Computed values

## rhombohedral GeBi₂Te₄ (R-3m), Ta_Ge, substitution level 1/4
r²SCAN results
remark: doubtful: it includes the strain energy of another functional's geometry
substitution energy: 1.07 eV

## tetragonal CaPdPtGe₂(100) (I-4m2), 8.6-Å-thick slab
optB88-vdW results
remark: doubtful: it includes the strain energy of another functional's geometry
surface energy: 1.00 J/m²

## cubic Ag₃InTiSe₄ (P-43m)
HSE results
electron effective mass: 1.53 electron masses

## trigonal ordered In₀.₂₅Al₀.₇₅P₀.₂₅As₀.₇₅(11-20) (P3m1), 10.1-Å-thick slab
GGA-PBEsol results
ionization energy: 5.27 eV

## monoclinic Ba₂SiS₅ (Cm)
MVS results
hole mass (harmonic mean over directions): 1.016 m_e

## tetragonal La₄CoBi₂(100) (I4/mmm), 5.0-Å-thick slab
GGA-PBEsol results
work function: 2.77 eV

## monoclinic Sc₆GeS₅(010) (C2/m), 16.5-Å-thick slab
TM results
computed band gap: 0.00 eV

## monoclinic Mg₃Au₂Zn₄ (C2/m)
r²SCAN+SOC results
remark: doubtful: it includes the strain energy of another functional's geometry
formation energy: -0.28 eV per atom

## IrZn2Ge, (0001) film, about 8 Å thick (on the ordered crystal's own axes)
HSE results
density of states within about 0.2 eV of the Fermi level: 0.186 states/eV per atom

## two-layer pseudowollastonite (CaSiO₃) (C2/c), In_Ca (site 2 of 2), substitution level 1/6
GGA-PBEsol results
computed widest gap near the Fermi level: 2.347 eV
computed gap between filled and empty levels: 0.191 eV

## tetragonal Tl₂HgSnTe₄(100) (I-42m), 8.4-Å-thick slab
HISS+SOC results
remark: doubtful: it includes the strain energy of another functional's geometry
surface energy: 0.13 J/m²

## tetragonal Mg₃ScNi₄ (P4/mmm)
MACE-MPA-0 (machine-learned potential) results
bulk modulus: 87 GPa

## VNi2Si3 (P-4m2), Nb substituting for V, 1 in 4
PET-OMat-S (machine-learned potential) results
substitution energy: 0.13 eV

## tetragonal Y₃Si₂ (P4/mbm), La_Y (4-fold site), substitution level 1/18
GGA-PBEsol results
substitution energy: 0.69 eV

## trigonal ScCoZn (P31m), Ir_Co (next to 6 Sc and 3 Zn), substitution level 1/9
r²SCAN+rVV10 results
substitution energy: -1.57 eV

## rhombohedral VP₂S₆ (R3)
r²SCAN+rVV10 results
formation energy: -0.57 eV per atom

## orthorhombic Ca₂Ir₄CuGe₃ (C222), Si_Ge (4-fold site), substitution level 1/9
optB88-vdW results
density of states within about 0.4 eV of the Fermi level: 0.389 states/eV per atom

## tetragonal Li₂MgGeTe₄ (I-4), neutral Cuᵢ, 32-atom cell, chemical potentials of the pure elements
r²SCAN results
formation energy: 1.12 eV

## rhombohedral Sc₄PdNi₃(10-10) (R-3m), 5.2-Å-thick slab
r²SCAN results
mean distance to the nearest neighbour: 2.526 Å
distance between the film's outermost nuclei: 3.940 Å
shortest distance between two atoms: 2.450 Å

## tetragonal RhAgAuZn₃ (I4/mmm)
r²SCAN+SOC results
density of states within about 0.4 eV of the Fermi level: 0.253 states/eV per atom
energy of mixing from RhAu2Zn3 and RhAg2Zn3 in the P4/mmm structure: -19.41 meV/atom

## orthorhombic MnFe₆CoB₄ (Cmm2)
HSE results
density of states within about 0.4 eV of the Fermi level: 0.279 states/eV per atom
spin polarisation near the Fermi level: -20.99 %
largest spin moment on one atom: 3.226 μB

## monoclinic ordered ScPtGa₁.₅Al₀.₅(010) (Cm), 4.2-Å-thick slab
HSE results
work function: 4.29 eV

## TiCo₂Al, (100)-oriented film, ca. 9 Å thick, in the ordered crystal's own setting, outermost Al sites occupied by Mg
GGA-PBEsol results
remark: doubtful: the cells may be in different spin or electronic states, so their differences needn't come from the stated change
work function: 3.95 eV

## CoCu (R3m)
DFT-LDA results
density of states within about 0.4 eV of the Fermi level: 0.946 states/eV per atom
spin polarisation near the Fermi level: -54.79 %
largest spin moment on one atom: 1.525 μB

## monoclinic Hf₂CuGe (P2₁/m)
GGA-PBEsol results
volume: 17.3 Å³ per atom

## tetragonal Ag₉Zn₂Al (P4/mmm), neutral Vac_Ag (site 1 of 4), supercell size: 24 atoms
GGA-PBEsol results
remark: doubtful
density of states within about 0.4 eV of the Fermi level: 0.272 states/eV per atom

## ZrTi4N5 (I4/m), O substituting for N (next to 5 Ti and 1 Zr), 1 in 15
GGA-PBEsol results
substitution energy: -1.60 eV

## orthorhombic TiV₄Mo (Cmmm)
GGA-PBEsol results
bulk modulus: 190 GPa

## YGaGe (P3m1), neutral Ga-on-Ge antisite, 24-atom cell, from the pure elements
PET-OMat-S (machine-learned potential) results
formation energy: -0.16 eV

## Ba3Sc2TaO9 (P-3m1), neutral Ta interstitial, 30-atom cell
WC results
density of states within about 0.4 eV of the Fermi level: 0.129 states/eV per atom

## Ni₆Zn₂Ge, (10-10)-oriented film, ca. 12 Å thick, in the ordered crystal's own setting, outermost Ni sites occupied by Pt
HISS results
work function: 5.00 eV

## triclinic Ca₂NiTe₄O₁₀Cl₂ (P-1), neutral Vac_O (site 5 of 5), supercell size: 38 atoms
PBEsol+DMFT results
largest lasting moment of a d shell in the paramagnet: 1.866 μB
largest instantaneous moment of a d shell: 1.903 μB